Calculated properties

At the r²SCAN+rVV10 level, the etch step CF4(g) → CF3 (on 1 O) + F (on 1 Ga and 1 Zn) (CF4 breaking its C-F bond) on bare amorphous InGaZnO4 (1.16 nm² cell) (remark: one patch of a glass that a learned potential made) shows a change Δp in the outward component of the cell's electric dipole moment from the starting surface to the final state with products adsorbed of 0.01 e Å.
At the r²SCAN+rVV10 level, the etch step (*O)3SiF + HCl(g) + NH3(g) → (*O)2SiClF + *OH + NH3(g) (HCl breaking the Si-O back bond, with NH3 as the proton's relay) on a-SiO2 with 4.1 surface OH sites per nm² (at the Si that starts bonded to F at 1.58, O at 1.60, O at 1.61 and O at 1.63 Å, whose 1.63 Å bond breaks, 1.45 nm² cell) (remark: one patch of a glass that a learned potential made; one site of one small amorphous model; the reference surface relaxed to a lower form; the surface is metastable, as it has a lower form) shows an outward dipole difference per cell, μ_final − μ_initial, between the surfaces after and before the step, with any gaseous product desorbed of -0.10 e Å.
According to r²SCAN+rVV10, the etch step (*Ge)3Ge(OH) + HF(g) → (*Ge)2GeF(OH) + *GeH (HF breaking the Ge-Ge back bond) on Ge(111) with a single hydrogen atom chemisorbed on each first-layer germanium atom (1.25 nm² cell) has an outward dipole moment of the cell at the TS relative to the unreacted surface of -0.03 e Å, a transition-state Hirshfeld charge of the reacting fluorine atom of -0.16 e, a transition-state Hirshfeld charge of the reacting hydrogen atom of 0.03 e and a change Δp in the outward component of the cell's electric dipole moment from the starting surface to the final state with products adsorbed of -0.03 e Å.
According to r²SCAN+rVV10, the etch step *Al + *NH2 + HCl(g) → *Al-Cl + NH3(g) (HCl turning NH2 into NH3) on AlN(0001) with 0.75 ML NH2 and 0.25 ML NH3 on the top-layer Al sites (1.00 nm² cell) (remark: other bonds change too; the polar slab has an unscreened field) has an outward dipole difference per cell, μ_final − μ_initial, between the surfaces after and before the step, with any gaseous product desorbed of -0.32 e Å.
At the r²SCAN+rVV10 level, the reaction N (adatom) + Ge (top layer) → N (top layer) + Ge (adatom) (incorporation of an adatom) on clean Si(001)-2×1, with its top layer of Ge (2.36 nm² cell) shows a change in the cell's outward dipole (with N in the top layer, and the Ge atom that it displaced as an adatom nearby, from the slab with N as an adatom) of 0.07 e Å.
According to r²SCAN+rVV10, the etch step (*Si)GeH2Cl + HCl(g) → *SiH + GeH2Cl2(g) (HCl breaking the last Ge-Si back bond) on Si(111) with a single hydrogen atom chemisorbed on each first-layer silicon atom (1.15 nm² cell) has an outward dipole moment of the cell at the TS relative to the unreacted surface of -0.29 e Å, a transition-state Hirshfeld charge of the reacting silicon atom of 0.06 e, a transition-state Hirshfeld charge of the reacting germanium atom of 0.34 e, a transition-state Hirshfeld charge of the reacting chlorine atom of -0.28 e, a transition-state Hirshfeld charge of the reacting hydrogen atom of -0.03 e and an outward dipole difference per cell, μ_final − μ_initial, between the surfaces after and before the step, with any gaseous product desorbed of 0.18 e Å.
At the r²SCAN+rVV10 level, the etch step CH3Cl(g) → CH3 (on 1 O) + Cl (on 2 In) (CH3Cl breaking its C-Cl bond) on bare C-type (bixbyite) In2O3(111) (1.78 nm² cell) shows a change Δp in the outward component of the cell's electric dipole moment from the starting surface to the final state with products adsorbed of 0.01 e Å.
At the r²SCAN+rVV10 level, the etch step *Ga + *OH + HF(g) + HF(g) → *Ga-F + HF(g) + H2O(g) (HF turning OH into H2O, with a second HF as the proton's relay) on GaN(10-10), with one OH on each top Ga and one H on each top N (0.99 nm² cell) shows an outward dipole difference per cell, μ_final − μ_initial, between the surfaces after and before the step, with any gaseous product desorbed of -0.14 e Å.
At the r²SCAN+rVV10 level, the etch step *NH + HBr(g) → Br (on 1 Si) + *NH-H (HBr splitting its H-Br bond; once the site has reacted with 1 HBr) on bare β-Si3N4(0001) slab (1.50 nm² cell) (remark: the surface is metastable, as it has a lower form) shows a change Δp in the outward component of the cell's electric dipole moment from the starting surface to the final state with products adsorbed of -0.01 e Å.
According to r²SCAN+rVV10, the etch step (*C)3Si(OH) + H2O(g) + H2O(g) → (*C)2Si(OH)2 + *CH + H2O(g) (H2O breaking the Si-C back bond, with a second H2O as the proton's relay) on OH-functionalized (0001) surface of 4H-SiC (one Si–OH bond per top Si atom) (0.98 nm² cell) (remark: on the hexagonally stacked one of this polytype's two terraces; the saddle covers only a later part of the step) has an outward dipole moment of the cell at the TS relative to the unreacted surface of 0.02 e Å.
According to r²SCAN+rVV10, the etch step (*NH)(*O)SiF2 + HCl(g) → (*O)SiClF2···*NH2 (HCl adding across the Si-N back bond; once the site has reacted with 1 HF) on a-Si2N2O with coverages of 1.7 nm⁻² for NH2, 3.4 nm⁻² for OH and 3.4 nm⁻² for NH (at the Si that starts bonded to F at 1.58, F at 1.60, O at 1.62 and N at 1.68 Å, 1.18 nm² cell) (remark: its edge-sharing tetrahedra may be unusually reactive; one patch of a glass that a learned potential made; one site of one small amorphous model; other bonds change too; the surface is metastable, as it has a lower form) has a change Δp in the outward component of the cell's electric dipole moment from the starting surface to the final state with products adsorbed of -0.63 e Å.
At the r²SCAN+rVV10 level, the reaction SiMe3(NMe2) → SiMe3* + NMe2* (dissociative adsorption) on bare a-Al2O3 (1.11 nm² cell) (remark: one patch of a glass that a learned potential made) shows a change in the cell's outward dipole (with the products adsorbed, from the surface before the step) of 0.59 e Å.
At the r²SCAN+rVV10 level, the reaction In (adatom) + Sb (top layer) → In (top layer) + Sb (adatom) (incorporation of an adatom) on clean Si(001)-2×1, with its top layer of Sb (2.36 nm² cell) shows a change in the cell's outward dipole (with In in the top layer, and the Sb atom that it displaced as an adatom nearby, from the slab with In as an adatom) of -0.12 e Å.
According to r²SCAN+rVV10, the etch step CF4(g) → CF3 (on 1 O) + F (on 2 Zn) (CF4 breaking its C-F bond) on bare wurtzite ZnO(10-10) (1.34 nm² cell) has a change Δp in the outward component of the cell's electric dipole moment from the starting surface to the final state with products adsorbed of -0.25 e Å.
At the r²SCAN+rVV10 level, a neutral Sn atom on Si's site in H/Si(001)-(2×1) surface (2.36 nm² cell) shows a change in the cell's outward dipole (with Sn in the top atomic layer, from the slab with Sn in the ninth atomic layer) of 0.01 e Å, a change in the cell's outward dipole (with Sn in the second atomic layer, from the slab with Sn in the ninth atomic layer) of 0.01 e Å, a change in the cell's outward dipole (with Sn in the third atomic layer (between the dimer rows), from the slab with Sn in the ninth atomic layer) of 0.02 e Å, a change in the cell's outward dipole (with Sn in the third atomic layer (under a dimer row), from the slab with Sn in the ninth atomic layer) of -0.01 e Å, a change in the cell's outward dipole (with Sn in the fourth atomic layer (between the dimer rows), from the slab with Sn in the ninth atomic layer) of 0.01 e Å and a change in the cell's outward dipole (with Sn in the fourth atomic layer (under a dimer row), from the slab with Sn in the ninth atomic layer) of 0.00 e Å.
According to r²SCAN+rVV10, the etch step (*Ge)2(*GeH)Si(OH) + H2O(g) + H2O(g) → (*Ge)2Si(OH)2 + *GeH2 + H2O(g) (H2O breaking the Si-Ge dimer bond, with a second H2O as the proton's relay) on Si0.5Ge0.5(100)-2×1 with one H saturating the dangling bond of each dimer atom (at the Si that starts bonded to O at 1.66, Ge at 2.39, Ge at 2.39 and Ge at 2.46 Å, whose 2.46 Å bond breaks, 1.22 nm² cell) (remark: one random arrangement of the alloy) has an outward dipole moment of the cell at the TS relative to the unreacted surface of 0.25 e Å, a transition-state Hirshfeld charge of the reacting germanium atom of -0.10 e, a transition-state Hirshfeld charge of the reacting silicon atom of 0.28 e and an outward dipole difference per cell, μ_final − μ_initial, between the surfaces after and before the step, with any gaseous product desorbed of -0.03 e Å.